Simulation summary

Mg7Ti (space group Fm-3m)
functional: MACE-MPA-0 (machine-learned potential)
volume per atom: 21.9 Å³ per atom

C15 CaPd2 (space group No. 227)
functional: RPBE
volume per atom: 20.0 Å³ per atom

Ti4PdNi3Si4 (space group Pm)
functional: PBEsol
volume per atom: 13.2 Å³ per atom

ZrSnSe4 (space group No. 164)
functional: r2SCAN+rVV10
volume per atom: 26.0 Å³ per atom